Computed values

formula, space group, functional, largest principal Born charge of Zr [e], largest principal refractive index
ZrTi2S6, C2/m, derived from perturbation theory for the dielectric response (r2SCAN), 9.52, 3.92